DFT results

crystal & space group & method & bare plasma frequency ω$_{pl}$ [eV] & Fermi velocity v$_F$ (rms) [×10⁵ m/s] & interconnect figure of merit ρλ [×10⁻¹⁶ Ω m²] & ħω_p,min [eV] & largest principal plasma frequency [eV] & electrical resistivity times electron mean free path (ρ·λ) for transport along the best axis [×10⁻¹⁶ Ω m²] \\
\hline
Ti$_2$Nb & Pmmn & DFT (r2SCAN) & 2.76 & 2.45 & 17.5 & 2.61 & 2.89 & 16.3 \\
Ho6MnTe2 & P-62m & r2SCAN+rVV10 & 1.79 & 2.74 & 47.1 & 1.48 & 2.30 & 30.3 \\
CaRh$_2$ & P6$_3$/mmc & DFT (r2SCAN) & 4.42 & 4.66 & 12.4 & 3.50 & 4.82 & 11.0 \\
Nb$_3$Ge$_2$ & P4/mbm & DFT (r2SCAN) & 3.66 & 3.69 & 15.4 & 2.57 & 4.10 & 13.0 \\